Computed values

monoclinic NaLu2CuS4 [#12]; r2SCAN; magnetic moment: 0.00 μB/atom
rhombohedral TlSrF3 [#166]; r2SCAN; magnetic moment: 0.00 μB/atom
cubic LiMnSb [#216]; r2SCAN+rVV10; magnetic moment: 0.00 μB/atom
orthorhombic Y2Pt3Si [#59]; r2SCAN; magnetic moment: 0.00 μB/atom
monoclinic ScFe6Co6 [#12]; PBE; magnetic moment: 1.96 μB/atom
rhombohedral TlEuS2 [#166]; r2SCAN; magnetic moment: 0.00 μB/atom
Rb2AgMnCl6 [I4/mmm]; PBE; magnetic moment: 0.40 μB/atom
cubic TaRu3C [#221]; PBE; magnetic moment: 0.00 μB/atom